DFT results

SrPbCr2O8 (P-3m1) by DFT (r2SCAN) -> me* 2.40 m_e
CaH6IrNa (No. 216) by DFT (r2SCAN) -> me* 0.53 m_e